Simulation summary

GGA-PBE run on GeZrO3 (space group Pnma, no. 62) finished: mh* (harmonic average over directions) = 1.725 m_0
vdW-DF-C09 run on Al3B5N8 (space group Imm2), at 4.5 GPa (remark: doubtful) finished: mh* (harmonic average over directions) = 1.198 m_0